First-principles data

According to LAK on r2SCAN geometries, a Ga atom (bonded to 6 O; 3.94 Å from the defect) at interstitial H (charge -1; as H on metal; nearest metals Ga at 1.7 Å, Ga at 1.8 Å, Ga at 2.6 Å, Ga at 3.2 Å and Ga at 3.4 Å) in amorphous-phase Ga2O3 (remark: such values missed their lab check; a learned potential made the glass; usually not the lowest form at this charge) has a gallium-71 quadrupolar coupling C_Q of 11.6 MHz.
According to r2SCAN-D4/SMD//B3LYP-D4, the aqueous cleavage of the Si-O bond of Si((CH2)3NH2)(OH)2-OSiH3 (a cluster model of a low-k film or a silane's monolayer) by water (+3 explicit H2O, pure H2O, associative) (remark: this method missed its lab check) has an activation free energy at 25 °C (largest rise from the reactants or any earlier minimum) of 64.1 kJ/mol and a log₁₀(k_TST/s⁻¹) per bond (pure H₂O, 25 °C) of 1.6.
According to DFT-LDA, polar orthorhombic (Pca21) HfO2 with Y on 6.25% of the cation sites and Ta on 6.25% of the cation sites ((001) film at -2% biaxial strain, one quasi-random Hf28Y2Ta2O64 cell) (remark: not checked against measurements) has a mean static dielectric constant at fixed strain of 20.4, an out-of-plane static dielectric constant at fixed strain of 20.8, a ⟨ε_∞⟩ of 5.20, an ε_a at fixed strain (static, long axis) of 18.2, a static dielectric tensor component ε_22 at constant strain of 22.1 and a static dielectric constant along the polar c axis at fixed strain of 20.8.
According to RPBE//rev-vdW-DF2, the CCHCHCHCHO/Rh(211) adsorption system (remark: the same calculation in rev-vdW-DF2 missed its lab check) has a ΔE_f (vs. CH4(g), H2O(g), H2(g)) of 6.50 eV.